Calculated properties

a-In–Ga–Zn–O with cation ratio In:Ga:Zn = 2:2:1, O atom (bonded to 2 In and 1 Ga; 3.94 Å from the defect) at interstitial H (charge +1; as a hydroxyl; nearest metals Zn at 2.3 Å, In at 2.5 Å, Zn at 2.6 Å, In at 2.6 Å and In at 2.8 Å) / r²SCAN (remark: such values missed their lab check; a learned potential made the glass) / C_Q(¹⁷O) 4.82 MHz / asymmetry parameter η of the electric field gradient tensor 0.39
cubic zinc-blende AlN with Si substituted on 18.8% of the cation sites and 6.25% of the cation sites left vacant for charge compensation, relaxed lattice parameters and positions (zero stress), one Al36Si9N48 SQS, no configurational averaging / r²SCAN+rVV10 (remark: not checked against measurements) / total energy relative to the wurtzite structure 64.0 meV per formula unit
clean (100)-oriented TiN surface, reaction Mo(PhEt)2 → C16H19Mo* + H* (by C-H scission, on the surface's metal atoms; Mo(PhEt)2 = bis(ethylbenzene)molybdenum) at a full inhibitor layer of butanethiol (bound by BuSH → C4H9S* + ½ H2; 5.6 per nm²), less one molecule per cell,, 1.78 nm² supercell, gas pressure 10 Pa / transition-state theory on rev-vdW-DF2//r²SCAN+rVV10 (remark: not checked against measurements; a structure isn't fully relaxed; from a constrained structure, not a true saddle; its electronic state is in doubt; the reference layer relaxed to a lower form; with estimated vibrations) / common logarithm of the forward reaction rate coefficient (per second, from the adsorbed state) at 250 °C -20.8
clean Si(001)-(2×1) surface, band of the umbrella of GeH3 bonded to Ge (one mode per cell) at the reacting site after the step GeH4(g) → GeH3* + H* (at neighbouring atoms of two dimers in one row (bare Ge and bare Ge)), supercell cross-section 2.4 nm² / r²SCAN+rVV10 (remark: the product may have lower forms) / ω_harm 763 1/cm / harmonic wavenumber with deuterium substituted for hydrogen 548 1/cm
clean tantalum (110) surface, ordered monolayer of the carboxylic acid C19H38O2 (R-COOH → RCOO* + ½ H2, R = octadecyl), 2-molecule cell, 3.72 molecules/nm² / r²SCAN+rVV10 on rev-vdW-DF2 geometries (remark: this kind of calculation missed its lab check; such changes were mostly too negative; a carboxylate has bent over, and binds through its carbon too) / work function difference (coated minus uncoated) -1.99 eV
a-SiO2 after densification, one NO molecule, single-cell bottleneck in a ring containing 8 silicon and 8 oxygen atoms, center-to-nearest-atom distance 1.68 Å in the pristine glass, closest approach 2.36 Å between N and O / r²SCAN+rVV10 (remark: not checked against measurements; the glass is a bond-switching model; the search can miss sites where the gas takes an electron or reacts; a lower path may be missing) / E_a for permeation (highest transition state on the easiest route through the glass vs. the free gas) 1.32 eV / E_a for diffusion (highest transition state on the easiest route through the glass vs. the most stable site) 1.63 eV / ZPE-corrected minus uncorrected permeation barrier 0.06 eV
MoSi2(110) surface step (CH3)3CN(a) → CH3C(CH2)(CH3)N(a) + H(a) (tetragonal phase, Mo/Si-terminated) / optB88-vdW//rev-vdW-DF2 (remark: not checked against measurements) / Δ_rE for separately adsorbed species 0.52 eV
the gas-phase reaction TeH(iPr) → TeH2 + propene / transition-state theory on r²SCAN-D4//PBE0-D3(BJ) (remark: not checked against measurements) / log10(k∞/s⁻¹) at 200 °C -4.5 / log10(k∞/s⁻¹) at 300 °C -1.2 / log10(k∞/s⁻¹) at 400 °C 1.2
zinc blende AlN with Ga on 8.33% of the cation sites, stress-free, one quasi-random Al44Ga4N48 cell / r²SCAN+rVV10 (remark: not checked against measurements) / total energy relative to the wurtzite structure 42.8 meV per formula unit
MgCl2 surface with (10-14) orientation, ligand transfer Cl* + Hacac → acac* + HCl, which hands acac to a top Mg atom (originally bonded to 5 Cl), 1.56 nm^2 surface supercell / RPBE//r²SCAN+rVV10 (remark: not checked against measurements; includes a rearrangement after desorption) / reaction energy of the product desorption step -0.32 eV
a-In–Ga–Zn–O with cation ratio In:Ga:Zn = 4:2:3, O atom (bonded to 2 In, 1 Ga and 1 Zn; to 2 In and 1 Ga without the defect; 2.76 Å from the defect) at an O vacancy (charge 0; the missing O was bonded to 3 In and 1 Zn; nearest metals In at 1.8 Å, Zn at 1.8 Å, In at 2.5 Å, In at 3.1 Å and Zn at 3.6 Å) / LAK on r²SCAN geometries (remark: such values missed their lab check; a learned potential made the glass) / C_Q(¹⁷O) 2.66 MHz
transition state for diffusion of C into the Si-terminated C54-TiSi2(111) surface, axes a < b < c, 1.5 C atoms/nm², between its most stable site on the surface and that up to 2.15 Å deep / rev-vdW-DF2 (remark: the clean surface is partly reconstructed) / signed vertical distance of C above the clean slab's top atoms -0.54 Å / shortest d(C–Si) 1.81 Å / shortest d(C–Ti) 1.99 Å / QTAIM charge of C -1.72 e
gas-phase dissociative ionization e⁻ + GeH3(NHMe) → GeH2(NHMe)⁺ + H + 2 e⁻ / PBE0-D3(BJ)//ωB97X-D3(BJ) (remark: not checked against measurements) / E_th (thermochemical, 0 K) 9.89 eV
rutile TiO2/SiO2 (001) superlattice, alternating 5 and 1 cation planes, relaxed to zero stress, space group C2/m, ideal rutile axes with a ≤ b, single-domain response at constant strain and 0 K / r²SCAN+rVV10 with PBEsol's Born charges and ε∞ (remark: this method missed its lab check; undoped rutile TiO2 comes out much too soft) / average static dielectric constant 92.7 / ε_⊥(ω = 0) normal to the layers 112 / static k-value in the a direction 82.8 / total (electronic + ionic) dielectric constant along b 82.8 / c-axis static dielectric constant 112
film of Al2O3 on SiO2-covered Si(001), Si atom (bonded to 1 H at 1.48 Å and 3 Si at 2.35 to 2.38 Å; 0.6 Å into the Si from the Si/SiO2 interface at the channel's lower face) in a stack / HSE06 ΔSCF (remark: atoms' shifts narrowly missed their lab check; one small model of the interface; the frozen core made Si's shifts 12% too large in test molecules) / Si 2p binding energy shift relative to the average inside the Si layer -0.05 eV
OH-terminated m-HfO2(-111) (terminal OH: 2.3 nm⁻², bridging OH: 2.3 nm⁻²), F atom (bonded to C; one of 2 alike) of intact adsorbed CHF3, surface coverage 0.76 nm⁻² / HSE06 ΔSCF on r²SCAN+rVV10 geometries (remark: not checked against measurements) / F 1s binding energy shift relative to F bonded to C in gas-phase CHF3 -0.83 eV
SiGe (F-43m) with Al on 3.7% of the Si sites (8.7×10²⁰ cm⁻³), ordered alloy, periodic array of neutral dopants, at the undoped r2SCAN lattice, no spin-orbit coupling / HSE06 on r²SCAN geometries (remark: not checked against measurements) / cell volume times rms matrix element of the dopant potential between valence states separated by 0.65 Å⁻¹ and lying 0.43 eV from the band edge 47 eV Å³
3C-carborundum, point defect Mo_i / DD-RSH-CAM (remark: a lower state may be missing; this method missed its lab check on levels) / PL FWHM (300 K, electron capture, initial charge +2) 0.54 eV
CH3CH2CH2C adsorbate on the aluminum-terminated (001) face of θ-CuAl2 / rev-vdW-DF2 (remark: this method missed its lab check) / ΔE_form (ref. CH4(g) and H2(g)) 2.59 eV
clean Si(001)-(2×1), reaction NH3(g) → NH2* + H* (dissociative adsorption; NH2 goes to the Si atom and H to the Ge atom) at neighbouring atoms of two dimers in one row (bare Si and bare Ge), periodic surface cell, 2.36 nm² / r²SCAN+rVV10 (remark: a state with two lone dangling bonds may have a lower, spin-polarized form) / d_N-Si (new bond, final state) 1.73 Å / d_H-Ge (new bond, final state) 1.53 Å
InGaZnO4 in the amorphous phase, Zn atom (bonded to 4 O; 2.67 Å from the defect) at an O vacancy (charge +2; the missing O was bonded to 1 Ga and 3 Zn; nearest metals Zn at 2.1 Å, Zn at 2.6 Å, Zn at 2.7 Å, Ga at 2.9 Å and In at 3.5 Å) / r²SCAN (remark: such values missed their lab check; a learned potential made the glass) / ⁶⁷Zn NQCC (C_Q) -20.8 MHz / asymmetry parameter η of the electric field gradient tensor 0.70
monoclinic zirconium(IV) oxide (No. 14), point defect C_i, charge +1, spin 1/2, about C1 symmetry, nucleus: Zr with 7 O at 2.08 to 2.24 Å and 1 C at 2.39 Å, 2.39 Å from the atom with the most spin / HSE (remark: this charge is never the stable one) / f-electron spin density integrated over the atomic PAW sphere 0.002 electrons
two-atom system of uncharged Co and I in free space, lowest-lying state found, measured from the free-atom dissociation limit / scalar-relativistic r²SCAN (remark: not checked against measurements; r2SCAN's free Co atom has a configuration that isn't the lowest in CCSD(T)) / interaction energy at a separation of 1.6 Å 8.554 eV / interaction energy at a separation of 1.8 Å 1.274 eV / interaction energy at a separation of 2 Å -1.779 eV / interaction energy at a separation of 2.2 Å -2.877 eV
one Cl2 molecule on suspended single-layer h-BN with a tetravacancy (one N plus its three neighbors) whose 6 edge atoms are substituted with O, physisorbed / r²SCAN+rVV10 / COM distance from the sheet midplane 2.61 Å / lateral center-of-mass offset from the defect center 0.53 Å / acute angle between the molecule's axis and the sheet's normal 53 degrees / charge carried by the molecule according to Bader partitioning -0.01 e / minimum molecule–sheet distance d(Cl_mol–O_sheet) 3.07 Å / minimum molecule–sheet distance d(Cl_mol–B_sheet) 3.44 Å
gas-phase dissociative electron attachment e⁻ + SeCl(SMe) → SeCl⁻ + SMe / PBE0-D3(BJ)//ωB97X-D3(BJ) (remark: not checked against measurements) / E_th (thermochemical, 0 K) 0.13 eV
reaction PH(CF3)(g) + e⁻ → PH⁺(g) + CF3(g) + 2e⁻ / B2GP-PLYP-D3(BJ)//ωB97X-D3(BJ) (remark: not checked against measurements) / E_th (thermochemical, 0 K) 12.81 eV
reaction Ta((CH3)3CN)(N(CH3)2)3(g) + 2 SiH3CH3(g) → TaSi2(s) + CH3C(CH2)CH3(g) + 1/3 CH3CHCH2(g) + 3 CH3NCH2(g) + HCN(g) + 13/2 H2(g) / RPBE//rev-vdW-DF2 (remark: this method missed its lab check, putting depositions too far uphill) / E_elec(products) − E_elec(reactants) 5.93 eV / free energy of reaction, ΔG_r, at 200 °C and a partial pressure of 1 bar for each gas -0.79 eV / free energy of reaction, ΔG_r, at 300 °C and a partial pressure of 1 bar for each gas -1.96 eV / free energy of reaction, ΔG_r, at 400 °C and a partial pressure of 1 bar for each gas -3.13 eV
pristine Ru(0001), reaction [CH3S]* + HfCp(NMe2)3 → NMe2* + [CH3S]Hf(C5H5)(NMe2)2 (HfCp(NMe2)3 = (cyclopentadienyl)tris(dimethylamido)hafnium) at a full inhibitor layer of methanethiol (bound by MeSH → CH3S* + ½ H2; 6.3 per nm²), less one molecule per cell,, simulation cell cross-section 1.57 nm² / optB88-vdW//r²SCAN+rVV10 (remark: not checked against measurements) / reaction energy to the adsorbed products, relative to the separated reactants 1.60 eV
a-In–Ga–Zn–O with cation ratio In:Ga:Zn = 2:1:2, H atom (neighbours In at 1.91 Å (which has 4 O), In at 1.93 Å (5 O); nearest O at 2.64 and 2.80 Å) at an O vacancy holding one H (charge 0; as H on metal; the missing O was bonded to 3 In and 1 Ga; nearest metals Ga at 1.8 Å, In at 2.4 Å, In at 2.5 Å, In at 2.6 Å and Ga at 3.4 Å) / LAK on r²SCAN geometries (remark: a learned potential made the glass; it may ionize in a larger cell; this form is never the stable one in HSE06) / spin-up minus spin-down s-electron count in the atomic PAW sphere 0.024 electrons
non-crystalline In-Ga oxide with In and Ga in a 3:1 molar ratio / HSE (remark: a learned potential made the glass) / In weight in the lowest unoccupied state 40 % / Ga weight in the lowest unoccupied state 8 % / O weight in the lowest unoccupied state 53 %
amorphous SiO2 layer between (0001)-oriented ruthenium electrodes with an additional 1.1 oxygen atoms per square nanometre, O atom (bonded to 1 Si at 1.64 Å and 2 Ru at 2.17 to 2.24 Å; 1.7 Å into the amorphous SiO2 from the electrode's outer plane) in a stack / LAK ΔSCF on r²SCAN geometries (remark: atoms' shifts narrowly missed their lab check; one small model of the interface; the oxide's binding energies are probably too high) / O 1s BE (vs. E_F, calibrated to one measured line) 530.44 eV
*CHC(O)CHC(C)O → *CC(O)CHC(C)O + *H over Mo(111) / optB88-vdW//rev-vdW-DF2 (remark: not checked against measurements) / Δ_rE for separately adsorbed species 0.19 eV